Simulation summary

compound & symmetry & functional & lowest optical phonon frequency at Γ (imaginary shown as negative) [cm-1] \\
\hline
LiCuC2 & P4/mmm & DFT (r2SCAN) & 176.1 \\